Computed values

r2SCAN gives Ta6Mo5Si (space group Immm) a plasma frequency ωp of 4.03 eV, a root-mean-square Fermi velocity of 4.52 ×10⁵ m/s, a product of resistivity and mean free path of 14.8 ×10⁻¹⁶ Ω m², a lowest free-carrier plasma energy of 3.64 eV, a largest intraband plasma frequency of 4.39 eV and a resistivity × MFP along the best axis of 12.0 ×10⁻¹⁶ Ω m².
r2SCAN gives VMnIr6 (space group P-6m2) a nearest-neighbour Mn–Ir distance of 2.66 angstrom and a nearest-neighbour V–Ir distance of 2.67 angstrom.
HSE06 predicts that BaAg2F8 (space group I-4) has a theoretical energy band gap of 3.95 eV.
GW (G0W0 from HSE06) gives InGaSb2 (space group I-42d) a theoretical Eg^dir of 0.63 eV, a VBM quasiparticle weight Z of 0.76, a quasiparticle renormalization factor Z at the CBM of 0.77, a theoretical band gap with SOC of 0.41 eV and a theoretical minimum direct band gap with spin-orbit coupling of 0.41 eV. Experiment gives Ga0.5In0.5Sb (alloy, F-43m) a band gap of 0.43 eV and a band gap of 0.34 eV.
r2SCAN gives SrZnSbH (space group P4/nmm) an imaginary part of the interband dielectric function at 0.5 eV of 0.05, an imaginary part of the interband dielectric function at 0.75 eV of 0.03, an imaginary part of the interband dielectric function at 1 eV of 0.03, an imaginary part of the interband dielectric function at 1.25 eV of 0.03, an imaginary part of the interband dielectric function at 1.5 eV of 0.05 and an imaginary part of the interband dielectric function at 2 eV of 0.27.
r2SCAN predicts that Lu3RuO7 (space group Amm2) has a bulk modulus divided by modulus of rigidity of 1.75, a longitudinal sound velocity of 5.38 km/s, a shear sound velocity of 3.07 km/s, a Debye-averaged speed of sound of 3.41 km/s, a Debye temp. of 440 K and a theoretical minimum κL of 1.2 W/(m·K).
r2SCAN gives CoNi2Pt (space group I-4m2) an average partial charge on cobalt by Bader partitioning of 0.44 e, an average partial charge on nickel by Bader partitioning of 0.17 e and an average partial charge on platinum by Bader partitioning of -0.78 e.
r2SCAN+U gives Sr4CrRe2O12 (space group R-3m) a total DOS at the Fermi energy calculated with SOC of 0.22 per eV per atom.
HSE06 predicts that KTlRuO4 (space group P-1) has a theoretical Eg^dir of 2.30 eV.
r2SCAN predicts that ScRh2Pt (space group P4/mmm) has a mean Bader atomic volume of scandium of 9.2 Å^3, a mean Bader atomic volume of rhodium of 16.2 Å^3 and a mean Bader atomic volume of platinum of 18.7 Å^3.
r2SCAN gives alpha-samarium(III) sulfide (space group Pnma) (remark: 4f levels left out) a ∂Eg/∂p of -30.3 meV/GPa, a theoretical V(dE_g/dV) of 2.51 eV, a theoretical slope of the minimum direct gap vs. ln(V/V0) of 2.53 eV and a K of 82.7 GPa.
r2SCAN+rVV10 predicts that Zr2TeSe2 (space group Immm) has a nearest-neighbour Zr–Se distance of 2.67 angstrom and a nearest-neighbour Zr–Te distance of 2.92 angstrom.
HSE06 predicts that Gd4B2N5 (space group C2/m) has a theoretical energy band gap of 0.00 eV.
r2SCAN shifted to the HSE06 gap gives lithium orthogermanate (space group Cmcm) a refractive index extrapolated to infinite wavelength of 1.65, a high-frequency relative permittivity of 2.74, an optical constant n at 589 nm of 1.67, a birefringence in the long-wavelength limit of 0.038, a double refraction for 589 nm light of 0.040 and a Vd of 56.
r2SCAN+U predicts that Ca2LaFe3O8 (space group Pmc2_1) has a bulk elastic modulus of 149 GPa.
r2SCAN gives Er2Ni12P7 (space group P-6) a reflectance at 450 nm of 40 %, a reflectance at 550 nm of 46 %, a reflectance at 633 nm of 49 % and a reflectance at 650 nm of 49 %.
r2SCAN+U predicts that Rb2Pu3VO12 (space group C2/m) has a mean Bader atomic volume of rubidium of 30.9 Å^3, a mean Bader atomic volume of plutonium of 14.5 Å^3, a mean Bader atomic volume of vanadium of 6.3 Å^3 and a mean Bader atomic volume of oxygen of 16.2 Å^3.
r2SCAN+rVV10 predicts that LiTlHg2S4 (space group I-42m) has a me* of 0.15 m₀.
r2SCAN predicts that Ta2Nb5V (space group I4/mmm) has an average volume per atom of 17.6 Å3/atom.
r2SCAN gives ruthenium-99 Mössbauer spectra of Rb3RuO5 (space group P3_121) an isomer shift at Ru nuclei with respect to a metallic Ru absorber of 0.67 mm/s, a Ru quadrupole interaction eQV_zz of -1.87 mm/s, an electric field gradient Vzz at Ru of -24.2 ×10²¹ V/m² and an EFG asymmetry parameter η at the Ru site of 0.84.
r2SCAN+U gives RbMgUCl6 (space group P-31c) an enthalpy of formation of -2.22 eV per atom.
r2SCAN+rVV10 predicts that Tl3Ce2VSe6 (space group C2/m) has a magnetic moment at the V site of 2.24 Bohr magnetons.
r2SCAN+rVV10 shifted to the HSE06 gap predicts that CsMgSbS3 (space group P2_1/m) has an index of refraction at 589 nm for light polarized 8° from the c-axis of 2.24, a refractive index (589 nm, nearly ⊥ bc plane) of 2.63 and a refractive index nb at 589 nm of 2.78.
r2SCAN+rVV10 gives GaAlBi2 (space group R3m) an imaginary part of the interband dielectric function at 0.5 eV of 4.5, an imaginary part of the interband dielectric function at 0.75 eV of 4.9, an imaginary part of the interband dielectric function at 1 eV of 6.5, an imaginary part of the interband dielectric function at 1.25 eV of 12, an imaginary part of the interband dielectric function at 1.5 eV of 21 and an imaginary part of the interband dielectric function at 2 eV of 14.